DFT results

formula  space group  case  functional  calculated band gap Eg [eV]  experiment
CdBi2O6  P-31m  -  HSE06 hybrid DFT  1.3  -
Zr2Ti2CN3  R3m, rhombohedral  -  WC  0.0  -
fluorite-type PtSn2  Fm-3m  -  GW (G₀W₀@PBE)  0.0  -
SrIn2CdCl6  R3  -  HSE06 hybrid DFT  4.4  -
Pt3Ni  P4/mmm  +1.6% uniaxial strain along [001]  PBEsol+DMFT  0.0  -
NbIr2Co  P4/mmm, tetragonal  -  HSEsol  0.0  -
Ni12AlP3  P4/mmm, tetragonal  12 GPa  HSE06 hybrid DFT  0.0  -
La4Bi3Te  Fmmm  -  MS-PBEl  0.0  -
Cd2Sn2SeS3  I4/mmm, tetragonal  -  mTASK  0.0  -
Hf3AuCu2Zn3  P-62m, hexagonal  -  HSE06 hybrid DFT  0.0  -
RbPbAs  P63mc  -  rSCAN  0.5  -
Pd2NiSb4  R-3m  -  HSE06 hybrid DFT  0.0  -
PtPd3P  C2/m  +1% biaxial strain in the (001) plane  HSE06 hybrid DFT  0.0  -
Sr3MoO6  C2/m, monoclinic  uniaxial strain ε = -0.75% along [010]  HSE06 hybrid DFT  3.7  -
stannite Cu2HgGeS4  I-42m  -  DFT-LDA  0.0  Cu2HgGeS4 (high-temperature orthorhombic, Pmn21): band gap 1.6 eV
Sr2SnTe5  Cm, monoclinic  -  HSE06 hybrid DFT  0.0  -
alpha-WCl6  -  1.5 GPa  DD-RSH-CAM  3.2  -
Pb3Mg3S2Se4  P-3m1, trigonal  -  revTPSS  0.5  -
MnFe3  Pmma  -  HSE06 hybrid DFT  0.0  -
Sr2Si3  Cmcm, orthorhombic  -  r2SCAN meta-GGA  0.0  -
TeSeO4  Ima2, orthorhombic  -  HSE06 hybrid DFT  4.1  -
Li2KICl2  I-42m, tetragonal  -  r2SCAN meta-GGA  5.1  -
NbRu4Al3  Cmmm  -  LDA (VWN)  0.0  -
Na4Cu2PSb  Amm2, orthorhombic  -  evGW@r2SCAN  1.0  -
Pt3PdGe4  Pm, monoclinic  -  HSE06 hybrid DFT  0.0  -
Pu2O2S  P-3m1, trigonal  uniaxial strain ε = +1.6% along [0001]  HSE12s  1.4  -
PbBi2HfO6  R3, rhombohedral  -  DFT-LDA  2.2  -
YZnSn  P63/mmc  -  DFT-LDA  0.0  -
C6H5NO3  P2_1/m, monoclinic  1 GPa  rVV10  2.4  -
SiF2O3S2  P3_121, trigonal  -  r2SCAN+D3(BJ)  2.6  -
Au2GaSn2  Cmc2_1, orthorhombic  -  r2SCAN meta-GGA  0.0  -
In3PtAu2  P4/mmm, tetragonal  -  HSE03  0.0  -